PBEsol predicts that a neutral phosphorus monovacancy (V_P) (site 5 of 6) in rhombohedral Al7P6As [R3m, rhombohedral] (vs. pure elements, 56 atoms/cell) has a formation energy E_f of 3.9 eV.
PBEsol predicts that a neutral potassium monovacancy (V_K) in cubic K2SrNiN6O12 [Fm-3, cubic] (vs. pure elements, 44 atoms/cell) has a formation energy E_f of 3.2 eV.
r²SCAN+D3(BJ)+SOC gives neutral antisite iodine on the bromine sublattice (I_Br) (site 2 of 3) in orthorhombic Zr2IBr5 [Amm2, orthorhombic] (vs. pure elements, 32 atoms/cell) (remark: doubtful: it includes the strain energy of another functional's geometry) a formation energy E_f of 0.6 eV.
PBEsol gives a neutral germanium monovacancy (V_Ge) (site 5 of 5) in tetragonal SnGe9 [I-4m2, tetragonal] (Ge-rich limit, 30-atom supercell) a formation energy E_f of 1.6 eV.
r2SCAN predicts that a neutral Ta-on-Al antisite (next to 6 Al and 6 Ta) in ZrTa3Al2C2 [P3m1] (32-atom cell, from the pure elements) has a formation energy E_f of 1.2 eV.
PBEsol gives a neutral zinc monovacancy (V_Zn) (site 2 of 2) in trigonal Mg3HgZn2Te6 [P3m1, trigonal] (vs. pure elements, 36 atoms/cell) a formation energy E_f of 2.6 eV.
SG4 gives a neutral sulfur monovacancy (V_S) (site 5 of 6) in rhombohedral Cd2Zn5S6Se [R3m, rhombohedral] (vs. pure elements, 42 atoms/cell) a formation energy E_f of 3.0 eV.
r2SCAN predicts that neutral antisite magnesium on the tin sublattice (Mg_Sn) in tetragonal MgZr2Sn [I4/mmm, tetragonal] (vs. pure elements, 36 atoms/cell) has a formation energy E_f of 2.0 eV.
rVV10 predicts that a neutral sulfur monovacancy (V_S) (next to 3 Zr) in trigonal HfZrSSe3 [P3m1, trigonal] (vs. pure elements, 48 atoms/cell) has a formation energy E_f of 4.0 eV.
r2SCAN predicts that a neutral Ag-on-Al antisite (site 1 of 3) in AgCu4Al3 [Pmma] (32-atom cell, from the pure elements) has a formation energy E_f of 0.7 eV.
LDA gives a neutral gallium monovacancy (V_Ga) (site 5 of 5) in triclinic SrAg3Ga9 [P-1, triclinic] (vs. pure elements, 26 atoms/cell) (remark: doubtful: it includes the strain energy of another functional's geometry) a formation energy E_f of 0.7 eV.
MACE-MPA-0+D3(BJ) (machine-learned potential) gives a neutral nitrogen monovacancy (V_N) (next to 1 Ga, 4 In and 1 Sc) in monoclinic Sc2In3GaN6 [C2/m, monoclinic] (vs. pure elements, 36 atoms/cell) a formation energy E_f of 1.3 eV.
rev-vdW-DF2 predicts that a neutral titanium monovacancy (V_Ti) in tetragonal TiRh2Pd [P4/mmm, tetragonal] (vs. pure elements, 32 atoms/cell) (remark: doubtful: it includes the strain energy of another functional's geometry) has a formation energy E_f of 4.4 eV.
LDA gives neutral antisite gallium on the zirconium sublattice (Ga_Zr) in tetragonal ZrGaSe [P4/nmm, tetragonal] (vs. pure elements, 24 atoms/cell) (remark: doubtful: it includes the strain energy of another functional's geometry) a formation energy E_f of 3.2 eV.
HSE06 predicts that a neutral hafnium monovacancy (V_Hf) (next to 12 Al and 4 Hf) in monoclinic Hf3WAl8 [Cm, monoclinic] (vs. pure elements, 36 atoms/cell) (remark: doubtful: it includes the strain energy of another functional's geometry) has a formation energy E_f of 3.2 eV.
vdW-DF3-opt2 gives a neutral niobium monovacancy (V_Nb) (site 1 of 3) in tetragonal Nb5Ru [P4/mmm, tetragonal] (Nb-rich limit, 24-atom supercell) a formation energy E_f of 3.3 eV.
LDA predicts that a neutral Se vacancy (site 5 of 6) in ZrSn4S4Se6 [P3m1] (45-atom cell, from the pure elements) (remark: doubtful: it includes the strain energy of another functional's geometry) has a formation energy E_f of 2.8 eV.
PBEsol predicts that a neutral Ni vacancy (4-fold site) in IrNi3Ge2 [Pmc21] (24-atom cell, from the pure elements) has a formation energy E_f of 0.6 eV.
PBEsol gives a neutral Ga vacancy in Ni9Ga2As [P4/mmm] (48-atom cell, from the pure elements) a formation energy E_f of 3.5 eV.
LDA predicts that a neutral native zirconium interstitial (Zr_i) in tetragonal Sc2ZrAl5 [I4/mmm, tetragonal] (vs. pure elements, 32 atoms/cell) (remark: doubtful: it includes the strain energy of another functional's geometry) has a formation energy E_f of 1.7 eV.
vdW-DF gives a neutral interstitial nitrogen atom (N_i) in tetragonal BaLaTi2O6 [P4/mmm, tetragonal] (vs. pure elements, 30 atoms/cell) (remark: doubtful: it includes the strain energy of another functional's geometry) a formation energy E_f of 3.1 eV.
HSE06 predicts that a neutral carbon monovacancy (V_C) (next to 3 Si and 1 Ti) in trigonal TiSi2NbC4 [P3m1, trigonal] (vs. pure elements, 32 atoms/cell) (remark: doubtful: it includes the strain energy of another functional's geometry) has a formation energy E_f of 2.6 eV.
PET-OMat-S (machine-learned potential) predicts that a neutral ruthenium monovacancy (V_Ru) (site 5 of 5) in monoclinic Ru5Rh [C2/m, monoclinic] (Rh-rich limit, 36-atom supercell) has a formation energy E_f of 2.9 eV.
r²SCAN+rVV10 gives a neutral palladium monovacancy (V_Pd) (site 3 of 5) in tetragonal NbFePd14 [P4/mmm, tetragonal] (vs. pure elements, 32 atoms/cell) a formation energy E_f of 1.8 eV.